Simulation summary

gaseous GaMe3(CO), name: carbonyltrimethylgallium / binary-encounter-Bethe (BEB) theory on G0W0 levels//ωB97X-D3(BJ) (remark: not checked against measurements) / electron kinetic energy at the ionisation cross-section peak (E_peak) 76 eV